Calculated properties

| compound | space group | system | functional | result |
|---|---|---|---|---|
| Cd4S3Se | No. 12 | -0.5% equibiaxial strain in (001) | r2SCAN meta-GGA | energy relative to the unstrained cell 0.597 meV/atom; mean in-plane stress, positive in tension -0.691 GPa |
| indium aluminum antimonide (In3AlSb4) | No. 8 | - | DFT (PBEsol) | volume 33.1 Å³ per atom |
| ScGaGeSiO7 | No. 1 | ε_biax = -3% in the (001) plane, all other strains zero | r2SCAN meta-GGA | mean distance to the nearest neighbour 1.718 Å; shortest distance from Ga to its first shell of neighbours 1.861 Å; longest distance from Ga to its first shell of neighbours 1.985 Å |
| hafnium titanium molybdenum nitride (Hf2TiMoN4) | No. 99 | at p = 3 GPa | r2SCAN meta-GGA | volume 10.7 Å³ per atom |
| Cu15Al4 intermetallic | No. 123 | - | DFT (PBE) | density of states within about 0.4 eV of the Fermi level 0.319 states/eV per atom |
| barium aluminum zirconium oxide (BaAl2ZrO6) | No. 11 | at p = 6 GPa | PET-MAD-S 1.6 (machine-learned potential) | volume 13.0 Å³ per atom |
| Na2Mn2AsSb | P4mm | - | DFT (PBEsol) | largest spin moment on one atom 3.442 μB |
| TaW2MoN4 | P3m1 | - | PET-OMAD-S (machine-learned potential) | lowest optical phonon at the zone centre (negative if imaginary) 49.05 cm⁻¹ |